Calculated properties

Task: estimate the r2SCAN+rVV10 result for monoclinic PdN6H12O4 [C2/m] ((001) biaxial strain, ε = +3.6%).
Answer: strain energy E_s 2.052 meV per atom and half-trace of the in-plane stress tensor (compression negative) 1.434 GPa